With GAM, we obtain for Pd₅Fe₄ in I4/mmm a density of states within about 0.2 eV of the Fermi level of 0.983 states/eV per atom, a spin polarisation near the Fermi level of -71.63 % and a largest spin moment on one atom of 3.086 μB.

With r2SCAN+SOC, we obtain for Ti substituting for Ta in Ta2Nb2Mn in I4/mmm (1 in 10) a density of states within about 0.4 eV of the Fermi level of 0.889 states/eV per atom.